Compound	System	Functional	Ta-F distance at the transition state (a bond that the reaction forms) [Å]	Ta-F distance at the transition state (a bond that the reaction breaks) [Å]	Lower bound on the transition state's imaginary frequency [cm-1]
Ta(110) with 7.3 F/nm² on the terrace	etch step *TaF3 + *F → TaF4(g) (the Ta is an adatom, and takes F from the terrace), 1.23 nm² cell	r2SCAN+rVV10	2.78	2.21	33